Calculated properties

With LDA, we obtain for SbSeCl (Pm) (remark: doubtful: it includes the strain energy of another functional's geometry) a ΔE relative to the P21/m configuration of 151.9 meV atom⁻¹.